Calculated properties

[optB88-vdW//r2SCAN+rVV10] bare Ru(0001), reaction Ru(tmm)(CO)3 → Ru(tmm)(CO)2* + CO* (Ru(tmm)(CO)3 = tricarbonyl(trimethylenemethane)ruthenium) at a full inhibitor layer of 1-octanethiol (bound by OctSH → C8H17S* + ½ H2; 5.7 per nm²), less one molecule per cell,, 1.57 nm² cell (remark: not checked against measurements; the inhibitors move aside, over an unknown barrier; the reference layer relaxed to a lower form): reaction energy (from the separated reactants to the adsorbed products) = -0.85 eV